Computed values

HSE06 on r2SCAN geometries gives an O atom (bonded to 3 In at 2.06 to 2.26 Å) in a-In-Zn-O (cation ratio In:Zn = 5:1) (melt-quench model no. 1, without defects) (remark: such values missed their lab check; a learned potential made the glass) a ¹⁷O quadrupole coupling C_Q (eQV_zz/h) of 3.55 MHz. r2SCAN+rVV10 predicts that the reaction Ru(EtCp)2 → C14H17Ru* + H* (by C-H scission, on the surface's metal atoms; Ru(EtCp)2 = bis(ethylcyclopentadienyl)ruthenium) on pristine (100) surface of TiN (surface cell area 1.16 nm²) (remark: crowded by its periodic images) has a Bader partial charge on the reacting C atom in the transition-state structure of -0.28 e and a Bader partial charge on the reacting H atom in the transition-state structure of -0.12 e. HSE06 on r2SCAN geometries gives an O atom (bonded to 1 In, 1 Ga and 2 Zn; 3.47 Å from the defect) at interstitial H (charge -1; as a hydroxyl; nearest metals Zn at 2.5 Å, Zn at 2.6 Å, In at 2.7 Å, Ga at 3.0 Å and Zn at 3.0 Å) in a-In–Ga–Zn–O with cation ratio In:Ga:Zn = 1:3:6 (remark: such values missed their lab check; a learned potential made the glass; it may ionize in a larger cell; metals trap two of the electrons, and in HSE06 such forms are almost never as stable as charge +1; includes a lasting rearrangement of the glass) a ¹⁷O quadrupole coupling C_Q (eQV_zz/h) of 4.01 MHz. ωB97M(2)//PBE0-D3(BJ) predicts that the gas-phase reaction ZnI2 + H2S → ZnI(SH) + HI (remark: not checked against measurements) has a 298 K reaction enthalpy of 59.2 kJ/mol. rev-vdW-DF2 gives PH* + * → H* + P* on Si-terminated NiSi₂(111), with * a surface site a d(P–H) at the transition state for the bond being cleaved of 1.73 Å, a magnitude of the imaginary frequency at the transition state in the rigid-slab approximation of 648 cm^-1, a net Bader charge of the adsorbate at the transition state of -0.69 e and a zero-point vibrational energy correction to the forward reaction barrier of -0.09 eV. r²SCAN predicts that the Si adatom on Si-terminated C54 TiSi2(111) (ideal cut, with a the shortest axis and c the longest) (remark: not checked against measurements; another, rearranged cut of this plane is lower; the path runs obliquely to this direction) has a hop-rate prefactor across [1̄10] (Vineyard, harmonic approximation) of 9.1 THz and a magnitude of the imaginary phonon frequency at the diffusion saddle point, across [1̄10] of 2.2 THz. r2SCAN on HSE06 geometries predicts that C on the N site (C_N) in aluminum nitride (charge +1, spin 1, about C1 symmetry, nucleus: Al with 3 N at 1.84 to 1.87 Å and 1 C at 2.04 Å, 2.04 Å from the atom with the most spin) (remark: the isotropic part lacks core polarization) has an isotropic component of the aluminum-27 hyperfine interaction of -9.64 MHz and a ²⁷Al anisotropic hyperfine constant b (A∥ = a + 2b) of 5.89 MHz. ωB97M-V//PBE0-D3(BJ) predicts that the gas-phase reaction BF3 + NH3 → BF2(NH2) + HF (remark: not checked against measurements) has a 298 K reaction enthalpy of 21.4 kJ/mol, a reaction Gibbs free energy at 298 K and 1 bar of 22 kJ/mol, a reaction Gibbs free energy at 500 K and 1 bar of 22 kJ/mol and a reaction Gibbs free energy at 700 K and 1 bar of 21 kJ/mol. ωB97M-V/SMD//B3LYP-D4 predicts that the cleavage of the Ge-H bond in Ge(GeH₃)₂(OH)-H (Ge cluster model) by aqueous OH⁻ (plus 3 explicit H2O, etchant conc. 1 M, proceeding associatively) (remark: this method missed its lab check; no saddle was found, so a constrained structure stands in for it) has a ΔG‡(TS2) with respect to the separated reactants for Ge–H bond scission at 25 °C of 98.5 kJ/mol. r²SCAN gives an In atom (neighbours O at 2.13, 2.19, 2.20, 2.23 and 2.26 Å; H at 1.92 Å; nearest metal In at 3.22 Å; 1.92 Å from the defect) at an O vacancy holding one H (charge +1; as H on metal; the missing O was bonded to 2 In, 1 Ga and 1 Zn; nearest metals In at 2.1 Å, Zn at 2.2 Å, In at 2.2 Å, Ga at 2.4 Å and In at 3.6 Å) in amorphous In-Ga-Zn oxide (In:Ga:Zn = 10:1:1) (remark: not checked against measurements; a learned potential made the glass; without the cell's charged background, about 0.2 eV higher per unit of positive charge; with the core hole its sign may differ) an initial-state ΔBE(In 1s) vs. the In mean in the defect-free film of 0.48 eV and an initial-state In 1s core-level binding energy shift relative to the same atom in the defect-free structure of 0.30 eV. one-shot HSE06 on r2SCAN+rVV10 orbitals and geometries predicts that a freestanding (001)-oriented tetragonal HfO₂ (P42/nmc) thin film with a thickness of 6 cation layers (indexed with a = 3.6 Å, b = 3.6 Å, c = 5.2 Å, coverage of 1 NH₃ per 25 Å² on each surface) (remark: not checked against measurements; the film left that phase as it relaxed, and what it became depends on the search) has a surface excess energy per unit area relative to the parent crystal and gaseous NH₃ at 0 K, averaged over both sides of 0.423 J/m^2, an energy with respect to the bulk monoclinic (P21/c) phase and isolated NH₃ at 0 K of 267.4 meV per cation and an E_ads per NH₃ on the clean slab (negative if exothermic) of -1.443 eV. r2SCAN+rVV10//rev-vdW-DF2 gives the reaction Ru(Me-amd)(CO)* → Ru(CO)* + Me-amd* on Ru(10-11) (Me-amd: N,N'-dimethylacetamidinate) (remark: the same calculation in rev-vdW-DF2 missed its lab check; close to its periodic image, so may depend on the cell's size) an ETS − EIS, with the adsorbed reactant as initial state of 0.52 eV.